DFT results

PBE0-D3(BJ)//ωB97X-D3(BJ) run on reaction CHClI2(g) + e⁻ → CClI2(g) + H⁻(g) (remark: not checked against measurements) finished: thermodynamic energy threshold E_thr at 0 K = 3.12 eV
PBE0-D3(BJ)//ωB97X-D3(BJ) run on gas-phase dissociative ionization e⁻ + PCl2(NHMe) → PCl2⁺ + NHMe + 2 e⁻ (remark: not checked against measurements) finished: thermodynamic energy threshold E_thr at 0 K = 11.88 eV
PBE0-D3(BJ)//ωB97X-D3(BJ) run on the gas-phase dissociative ionization e⁻ + LaCl3(OMe2) → LaCl2(OMe2)⁺ + Cl + 2 e⁻ (remark: not checked against measurements) finished: thermodynamic energy threshold E_thr at 0 K = 10.55 eV
B2GP-PLYP-D3(BJ)//ωB97X-D3(BJ) run on gas-phase dissociative electron attachment e⁻ + ReMe → Re + CH3⁻ (remark: not checked against measurements) finished: thermodynamic energy threshold E_thr at 0 K = 2.11 eV
PBE0-D3(BJ)//ωB97X-D3(BJ) run on reaction SiF3(NiPr2)(g) + e⁻ → SiF2(NiPr2)⁺(g) + F⁻(g) + e⁻ (remark: not checked against measurements) finished: thermodynamic energy threshold E_thr at 0 K = 10.23 eV
PBE0-D3(BJ)//ωB97X-D3(BJ) run on gas-phase dissociative ionization e⁻ + Si(nPr)(OMe)2 → Si(OMe)2⁺ + nPr + 2 e⁻ (remark: not checked against measurements) finished: thermodynamic energy threshold E_thr at 0 K = 10.07 eV
ωB97M-V//ωB97X-D3(BJ) run on gas-phase dissociative electron attachment e⁻ + PH2(OtBu) → PH2⁻ + OtBu (remark: not checked against measurements) finished: thermodynamic energy threshold E_thr at 0 K = 2.16 eV
CCSD(T)//ωB97X-D3(BJ) run on gas-phase dissociative electron attachment e⁻ + SnH2(NMe2) → SnH(NMe2) + H⁻ (remark: not checked against measurements) finished: thermodynamic energy threshold E_thr at 0 K = 0.69 eV
ωB97M-V//ωB97X-D3(BJ) run on the gas-phase dissociative ionization e⁻ + CrO2I2 → CrOI2⁺ + O + 2 e⁻ (remark: not checked against measurements; unsure, as CCSD(T) disagrees; the double hybrid and the other functionals disagree; a ground state's spin is unsure; spin-contaminated) finished: thermodynamic energy threshold E_thr at 0 K = 13.10 eV
r2SCAN-D4//ωB97X-D3(BJ) run on the gas-phase ion-pair formation e⁻ + PCl → P⁺ + Cl⁻ + e⁻ (remark: not checked against measurements) finished: thermodynamic energy threshold E_thr at 0 K = 10.55 eV
CCSD(T)//ωB97X-D3(BJ) run on IF3⁻ formation by electron attachment to gas-phase IF4 with loss of a neutral fluorine atom (remark: not checked against measurements) finished: thermodynamic energy threshold E_thr at 0 K = -0.65 eV
CCSD(T)//ωB97X-D3(BJ) run on W(NH2)2⁻ formation by electron attachment to gas-phase WO(NH2)2 with loss of a neutral oxygen atom (remark: not checked against measurements; some of this molecule's thresholds have a large triples correction) finished: thermodynamic energy threshold E_thr at 0 K = 7.25 eV
B2GP-PLYP-D3(BJ)//ωB97X-D3(BJ) run on the gas-phase dissociative electron attachment e⁻ + GaMe2(NC4H8) → GaMe(NC4H8) + CH3⁻, ligand: pyrrolidino (remark: not checked against measurements) finished: thermodynamic energy threshold E_thr at 0 K = 3.28 eV
PBE0-D3(BJ)//ωB97X-D3(BJ) run on formation of a rearranged CF3CFCF2CF2CF2CF3⁺ ion via e⁻ + C6F14 → CF3CFCF2CF2CF2CF3⁺ + F + 2e⁻ in the gas phase, parent molecule: perfluorohexane finished: thermodynamic energy threshold E_thr at 0 K = 14.16 eV
CCSD(T)//ωB97X-D3(BJ) run on dissociative (e,2e) reaction of gas-phase Mo(O)HCl leading to neutral MoHCl and the O⁺ ion (remark: not checked against measurements; some of this molecule's thresholds have a large triples correction) finished: thermodynamic energy threshold E_thr at 0 K = 20.31 eV
CCSD(T)//ωB97X-D3(BJ) run on the gas-phase dissociative ionization e⁻ + Ta(OH)4 → Ta(OH)3⁺ + OH + 2 e⁻ (remark: not checked against measurements) finished: thermodynamic energy threshold E_thr at 0 K = 10.68 eV
ωB97M-V//ωB97X-D3(BJ) run on the gas-phase dissociative ionization e⁻ + NbO(NH2)2 → NbO(NH2) + NH2⁺ + 2 e⁻ (remark: not checked against measurements) finished: thermodynamic energy threshold E_thr at 0 K = 15.64 eV
r2SCAN-D4//ωB97X-D3(BJ) run on the gas-phase dissociative ionization e⁻ + MoO2Cl(OEt) → MoOCl(OEt)⁺ + O + 2 e⁻ (remark: not checked against measurements) finished: thermodynamic energy threshold E_thr at 0 K = 14.46 eV
ωB97M-V//ωB97X-D3(BJ) run on reaction RuHCl2(g) + e⁻ → RuCl2(g) + H⁻(g) (remark: not checked against measurements) finished: thermodynamic energy threshold E_thr at 0 K = 1.48 eV
CCSD(T)//ωB97X-D3(BJ) run on the gas-phase dissociative electron attachment e⁻ + FeF → Fe⁻ + F (remark: not checked against measurements; a ground state's spin is unsure) finished: thermodynamic energy threshold E_thr at 0 K = 4.78 eV
PBE0-D3(BJ)//ωB97X-D3(BJ) run on SiH3⁺ + SeH + 2e⁻ fragmentation channel of gas-phase SeH(SiH3) under electron impact (remark: not checked against measurements) finished: thermodynamic energy threshold E_thr at 0 K = 11.40 eV
CCSD(T)//ωB97X-D3(BJ) run on gas-phase dissociative electron attachment e⁻ + AcOMe → CH3C(O)OCH2 + H⁻, parent molecule: methyl acetate (remark: not checked against measurements; a structure keeps a stray imaginary mode) finished: thermodynamic energy threshold E_thr at 0 K = 3.49 eV
ωB97M-V//ωB97X-D3(BJ) run on the gas-phase ion-pair formation e⁻ + Co(CO)2(NO)(OH2) → Co(CO)2(NO)⁻ + H2O⁺ + e⁻ (remark: not checked against measurements; spin-contaminated) finished: thermodynamic energy threshold E_thr at 0 K = 11.46 eV
B2GP-PLYP-D3(BJ)//ωB97X-D3(BJ) run on gas-phase dissociative ionization e⁻ + IrCp(CO)(SMe2) → Ir(CO)(SMe2)⁺ + Cp + 2 e⁻ (remark: not checked against measurements; a ground state's spin is unsure) finished: thermodynamic energy threshold E_thr at 0 K = 11.23 eV
PBE0-D3(BJ)//ωB97X-D3(BJ) run on gas-phase dissociative electron attachment e⁻ + As(tBu) → As⁻ + tBu (remark: not checked against measurements) finished: thermodynamic energy threshold E_thr at 0 K = 1.24 eV
CCSD(T)//ωB97X-D3(BJ) run on reaction BClBr2(g) + e⁻ → BBr2(g) + Cl⁻(g) (remark: not checked against measurements) finished: thermodynamic energy threshold E_thr at 0 K = 1.46 eV
B2GP-PLYP-D3(BJ)//ωB97X-D3(BJ) run on reaction CHF2Cl(g) + e⁻ → CF2Cl⁺(g) + H⁻(g) + e⁻ (remark: not checked against measurements) finished: thermodynamic energy threshold E_thr at 0 K = 12.21 eV
r2SCAN-D4//ωB97X-D3(BJ) run on CO⁺ + Ni(PF3) + 2e⁻ fragmentation channel of gas-phase Ni(CO)(PF3) under electron impact (remark: not checked against measurements) finished: thermodynamic energy threshold E_thr at 0 K = 16.13 eV
CCSD(T)//ωB97X-D3(BJ) run on reaction SnBr3I(g) + e⁻ → SnBr2I⁺(g) + Br⁻(g) + e⁻ (remark: not checked against measurements) finished: thermodynamic energy threshold E_thr at 0 K = 7.68 eV
B2GP-PLYP-D3(BJ)//ωB97X-D3(BJ) run on gas-phase dissociative ionization e⁻ + SiPhF3 → SiPhF2⁺ + F + 2 e⁻ (remark: not checked against measurements) finished: thermodynamic energy threshold E_thr at 0 K = 13.97 eV
B2GP-PLYP-D3(BJ)//ωB97X-D3(BJ) run on the gas-phase ion-pair formation e⁻ + C6F12O → (CF3)2CFCO⁺ + C2F5⁻ + e⁻, parent molecule: perfluoro(2-methyl-3-pentanone) (remark: not checked against measurements) finished: thermodynamic energy threshold E_thr at 0 K = 9.83 eV
B2GP-PLYP-D3(BJ)//ωB97X-D3(BJ) run on electron-impact ion-pair formation of Cd⁺ and Cl⁻ from gas-phase CdCl (remark: not checked against measurements) finished: thermodynamic energy threshold E_thr at 0 K = 7.18 eV